Formula; Symmetry; Method; Mean atomic volume [A^3/atom]
CsAuC2; P4/mmm; r²SCAN; 30